Simulation summary

With r2SCAN+rVV10, we obtain for AgZnAlTe3 (space group Cm) a density of 5.46 g/cm³, an energy above competing phases of 17 meV/atom and a cohesive energy of 3.11 eV/atom.